First-principles data

Within PBEsol on r2SCAN geometries, an extra Cu atom in amorphous Na2Si2O5 (charge +1, mean over cells) (remark: not checked against measurements; a learned potential made the glass; a saddle is unconfirmed; a lower path may be missing) is found to have a barrier to migrate 10 Å from its lowest site of 1.83 eV.
Within r2SCAN, an interstitial Sb in fluorinated silica glass (SiOF) containing 7% F (0 charge state, average over supercells) (remark: not checked against measurements; the glass is a bond-switching model) is found to have a barrier to migrate 10 Å from its lowest site of 1.90 eV.
Within r2SCAN, an extra Ru atom in amorphous LaAlO3 (charge +2, mean over cells) (remark: not checked against measurements; a learned potential made the glass; a lower path may be missing) is found to have a barrier to migrate 10 Å from its lowest site of 3.38 eV.
Within DD-PBE0 on r2SCAN geometries, an extra Tl atom in hydrogenated amorphous silicon nitride (SiN:H) with 20% H (charge +1, mean over cells) (remark: not checked against measurements; the glass is a bond-switching model; the guest binds to a flaw of the glass in some cells) is found to have a barrier to migrate 10 Å from its lowest site of 2.63 eV.
Within DD-PBE0 on r2SCAN geometries, rhodium interstitial in amorphous Al2O3 (0 charge state, average over supercells) (remark: not checked against measurements; a learned potential made the glass) is found to have a barrier to migrate 10 Å from its lowest site of 2.37 eV.
an extra K atom in hydrogenated amorphous silicon nitride (SiN:H) with 20% H (charge +1, mean over cells) was studied in r2SCAN (remark: not checked against measurements; the glass is a bond-switching model; the guest binds to a flaw of the glass in some cells), where its barrier to migrate 10 Å from its lowest site equals 2.01 eV.
an extra Mo atom in amorphous SiO2 (charge 0, mean over cells) was studied in PBEsol on r2SCAN geometries (remark: not checked against measurements; a learned potential made the glass; an electronic state is unsure), where its barrier to migrate 10 Å from its lowest site equals 2.25 eV.
nickel interstitial in amorphous Si3N4 (0 charge state, average over supercells) was studied in PBEsol on r2SCAN geometries (remark: not checked against measurements; a learned potential made the glass; an electronic state is unsure; the guest binds to a flaw of the glass in some cells), where its barrier to migrate 10 Å from its lowest site equals 2.26 eV.
Na interstitial in hydrogenated amorphous silicon carbonitride (a-SiCN:H, 39 at.% H) (+1 charge state, average over supercells) was studied in DD-PBE0 on r2SCAN geometries (remark: not checked against measurements; the glass is a bond-switching model), where its barrier to migrate 10 Å from its lowest site equals 0.87 eV.
Within DD-PBE0 on r2SCAN geometries, an extra Zn atom in porous organosilicate glass (SiCOH) with two methyl groups to three Si (0 charge state, average over supercells) (remark: not checked against measurements; the glass is a bond-switching model) is found to have a barrier to migrate 10 Å from its lowest site of 0.04 eV.
an extra Sr atom in amorphous Al2O3 (charge +2, mean over cells) was studied in DD-PBE0 on r2SCAN geometries (remark: not checked against measurements; a learned potential made the glass; a lower path may be missing), where its barrier to migrate 10 Å from its lowest site equals 4.10 eV.
an extra Cu atom in amorphous Ga2O3 (charge +2, mean over cells) was studied in r2SCAN+rVV10 on r2SCAN geometries (remark: not checked against measurements; a learned potential made the glass; a lower path may be missing), where its barrier to migrate 10 Å from its lowest site equals 3.12 eV.
Within r2SCAN+rVV10 on r2SCAN geometries, one extra Al atom in amorphous SiC:H containing 42% H (0 charge state, average over supercells) (remark: not checked against measurements; the glass is a bond-switching model) is found to have a barrier to migrate 10 Å from its lowest site of 2.90 eV.
lanthanum interstitial in amorphous SiO2 (+1 charge state, average over supercells) was studied in PBEsol on r2SCAN geometries (remark: the same calculation in r2SCAN missed its lab check; a learned potential made the glass; a lower path may be missing; a saddle is unconfirmed; an electronic state is unsure), where its barrier to migrate 10 Å from its lowest site equals 2.68 eV.
an extra Ga atom in organosilicate glass (SiCOH) with one methyl group to each Si (+1 charge state, average over supercells) was studied in r2SCAN+rVV10 on r2SCAN geometries (remark: not checked against measurements; the glass is a bond-switching model), where its barrier to migrate 10 Å from its lowest site equals 0.84 eV.
Within r2SCAN+rVV10 on r2SCAN geometries, an extra Sn atom in amorphous Si3N4 (charge 0, mean over cells) (remark: not checked against measurements; a learned potential made the glass; the guest binds to a flaw of the glass in some cells; may be too low, as a lower state was found; an electronic state is unsure; a lower path may be missing) is found to have a barrier to migrate 10 Å from its lowest site of 6.04 eV.